DFT results

Compound & Space group & System & Theory & Remark & Result \\
\hline
ordered BaSe0.25Te0.75 & Cmmm, #65 & (001)-plane biaxial strain: +0.8% & DFT-PBEsol & - & frequency of the lowest Γ-point optical mode (negative values denote imaginary frequencies) 42.85 1/cm; average ε_∞ 6.065; n_avg (long-wavelength limit, mean over directions) 2.463 \\
BaLaNO & R3m, #160 & under biaxial strain of +1.5% in the (10-10) plane, other dimensions fixed & DFT-HSE06 & - & frequency of the lowest Γ-point optical mode (negative values denote imaginary frequencies) 51.20 1/cm \\
Cd2Be4S3Se3 & P3m1 & - & PET-MAD-S 1.6 (machine-learned potential) & - & frequency of the lowest Γ-point optical mode (negative values denote imaginary frequencies) 34.79 1/cm \\
chalcopyrite copper aluminium disulphide & I-42d, #122 & at 8 GPa & DFT-PBEsol & - & frequency of the lowest Γ-point optical mode (negative values denote imaginary frequencies) 64.44 1/cm; isotropic average of the lattice thermal conductivity tensor at 300 K 7.246 W m⁻¹ K⁻¹; in-plane (⊥ c) lattice thermal conductivity at 300 K 7.328 W m⁻¹ K⁻¹; c-axis component of the lattice thermal conductivity tensor at 300 K 7.081 W m⁻¹ K⁻¹; mean phonon thermal conductivity κ_ph at 300 K, excluding phonon-isotope scattering 7.297 W m⁻¹ K⁻¹ \\
bromine(V) fluoride & Cmc21, #36 & at 4.5 GPa & PBEsol+D3(BJ) & - & frequency of the lowest Γ-point optical mode (negative values denote imaginary frequencies) -80.84 1/cm \\
SrCu2SiS3Se & P1, #1 & - & PET-MAD-S 1.6 (machine-learned potential) & - & frequency of the lowest Γ-point optical mode (negative values denote imaginary frequencies) 31.05 1/cm \\
B2 ruthenium monoaluminide & - & (110)-plane biaxial strain: -0.75% & DFT (LDA) & - & frequency of the lowest Γ-point optical mode (negative values denote imaginary frequencies) 323.8 1/cm \\
TiTaAl2 & P2/m & - & DFT-PBEsol & - & frequency of the lowest Γ-point optical mode (negative values denote imaginary frequencies) 90.33 1/cm \\
Ru4PtAl5 & P4/mmm, #123 & - & PET-OMat-S (machine-learned potential) & - & frequency of the lowest Γ-point optical mode (negative values denote imaginary frequencies) 65.96 1/cm \\
RhAsSe & P213, #198 & at 10 GPa & PET-OMat-S (machine-learned potential) & - & frequency of the lowest Γ-point optical mode (negative values denote imaginary frequencies) 121.4 1/cm \\
Na4AuBr3 & Cmmm & - & vdW-DF-cx & - & frequency of the lowest Γ-point optical mode (negative values denote imaginary frequencies) 30.59 1/cm \\
Ba2LaRuO6 & R-3, #148 & (0001)-plane biaxial strain: -1.5% & HISS & not the ground state & frequency of the lowest Γ-point optical mode (negative values denote imaginary frequencies) -53.22 1/cm \\
TiTaNb6 & Amm2 & - & DFT-HSE06 & - & frequency of the lowest Γ-point optical mode (negative values denote imaginary frequencies) 80.49 1/cm \\
MoRuIrO6 & P3m1 & - & PET-OMat-S (machine-learned potential) & - & frequency of the lowest Γ-point optical mode (negative values denote imaginary frequencies) 144.6 1/cm \\
CaAuZn2Ge & I4mm, #107 & - & HSE12s & - & frequency of the lowest Γ-point optical mode (negative values denote imaginary frequencies) 73.98 1/cm \\
Ba2Co2Zn & R-3m, #166 & - & SevenNet-0 (machine-learned potential) & doubtful: it relaxed to a cell whose proportions differ from the given one's by over 8% & frequency of the lowest Γ-point optical mode (negative values denote imaginary frequencies) 34.88 1/cm \\